First-principles data

| compound | space group | method | calculated band gap [eV] |
|---|---|---|---|
| LiCu$_{2}$SbS$_{4}$ | I-42m | hybrid DFT (HSE06) | 1.28 |